DFT results

At the r2SCAN+rVV10 level, orthorhombic Ga2Sr5P6 (Pbam) shows a main component V_zz of the EFG tensor at Ga of 9.28 ×10²¹ V/m², an asymmetry parameter of the electric field gradient at Ga of 0.10, an absolute value of the nuclear quadrupole coupling constant of gallium of 38.4 MHz and a highest Ga NQR frequency of 19.2 MHz. According to r2SCAN, orthorhombic GaNi5As2 (Immm) has a main component V_zz of the EFG tensor at Ga of 7.19 ×10²¹ V/m², an asymmetry parameter of the electric field gradient at Ga of 0.14, an absolute value of the nuclear quadrupole coupling constant of gallium of 29.7 MHz, a highest Ga NQR frequency of 14.9 MHz, a main component V_zz of the EFG tensor at As of -12.2 ×10²¹ V/m² and an asymmetry parameter of the electric field gradient at As of 0.23. At the r2SCAN level, CsVO2(NO3)2 (P212121) shows a main component V_zz of the EFG tensor at Cs of -4.47 ×10²¹ V/m², an asymmetry parameter of the electric field gradient at Cs of 0.61, an absolute value of the nuclear quadrupole coupling constant of cesium of 0.370 MHz, a highest Cs NQR frequency of 0.076 MHz, a main component V_zz of the EFG tensor at V of 7.74 ×10²¹ V/m² and an asymmetry parameter of the electric field gradient at V of 0.73. According to r2SCAN+rVV10, C16H15NO5 (P21) has a main component V_zz of the EFG tensor at N of -7.15 ×10²¹ V/m², an asymmetry parameter of the electric field gradient at N of 0.20, an absolute value of the nuclear quadrupole coupling constant of nitrogen of 3.53 MHz and a highest N NQR frequency of 2.83 MHz. According to r2SCAN, Mg2Ru5SnSi2 (P4/mbm) has a main component V_zz of the EFG tensor at Si of 0.95 ×10²¹ V/m² and an asymmetry parameter of the electric field gradient at Si of 0.44. According to r2SCAN, trigonal V10Ge6C (P-31m) has a main component V_zz of the EFG tensor at Ge of -9.48 ×10²¹ V/m², an asymmetry parameter of the electric field gradient at Ge of 0.90, an absolute value of the nuclear quadrupole coupling constant of germanium of 45.0 MHz, a highest Ge NQR frequency of 6.98 MHz, a main component V_zz of the EFG tensor at C of -0.37 ×10²¹ V/m² and an asymmetry parameter of the electric field gradient at C of 0.00. According to r2SCAN, Ni2GaGe2 (Pmmn) has a main component V_zz of the EFG tensor at Ga of 4.70 ×10²¹ V/m², an asymmetry parameter of the electric field gradient at Ga of 0.52, an absolute value of the nuclear quadrupole coupling constant of gallium of 19.4 MHz and a highest Ga NQR frequency of 10.1 MHz. According to r2SCAN+rVV10, NaTl3Np3S8 (R-3m) has a main component V_zz of the EFG tensor at Na of 0.39 ×10²¹ V/m², an asymmetry parameter of the electric field gradient at Na of 0.03, an absolute value of the nuclear quadrupole coupling constant of sodium of 0.973 MHz, a highest Na NQR frequency of 0.487 MHz, a main component V_zz of the EFG tensor at Tl of -5.73 ×10²¹ V/m² and an asymmetry parameter of the electric field gradient at Tl of 0.30.